With GGA-PBE, we obtain for Sc3AlIn2N6 (C2/m) (remark: doubtful: it includes the strain energy of another functional's geometry) an energy of formation of -1.1 eV/atom.